First-principles data

## AlB2-type ThNi2
r2SCAN results
density of states at the Fermi level: 1.079 per eV per atom

## calcium silver gold fluoride Ca7Ag24AuF48 (Cmm2)
r2SCAN results
density of states at the Fermi level: 0.127 per eV per atom

## Ti12Si17As7 (Amm2)
r2SCAN results
density of states at the Fermi level: 0.22 per eV per atom

## Ti9Ru15Ge8 (Amm2)
r2SCAN results
density of states at the Fermi level: 0.172 per eV per atom

## cobalt nickel germanide Co2NiGe3 (Pnma)
r2SCAN results
density of states at the Fermi level: 0.33 per eV per atom

## KAuC (Cmcm)
r2SCAN results
density of states at the Fermi level: 0.10 per eV per atom

## tantalum nickel silicide Ta49Ni11Si12 (P422)
r2SCAN results
density of states at the Fermi level: 0.50 per eV per atom

## nickel beryllium silicide Ni9Be3Si4 (Pm-3m)
r2SCAN results
density of states at the Fermi level: 0.472 per eV per atom

## cubic perovskite BaFeO3
r2SCAN+U results
density of states at the Fermi level: 0.171 per eV per atom

## Ba15BiCu8W8O48 (P1)
r2SCAN+U results
density of states at the Fermi level: 0.082 per eV per atom

## zirconium niobium nitride Zr7Nb2N9 (Fm-3m)
r2SCAN results
density of states at the Fermi level: 0.371 per eV per atom